{"compound": "C26H32N2NiO2S4", "space_group": "P-1", "method": "r²SCAN+rVV10", "11 component of the elastic stiffness tensor in Voigt notation [GPa]": 19.1, "12 component of the elastic stiffness tensor in Voigt notation [GPa]": 11.6, "13 component of the elastic stiffness tensor in Voigt notation [GPa]": 11.5, "22 component of the elastic stiffness tensor in Voigt notation [GPa]": 19.6, "23 component of the elastic stiffness tensor in Voigt notation [GPa]": 12.6, "33 component of the elastic stiffness tensor in Voigt notation [GPa]": 16.5}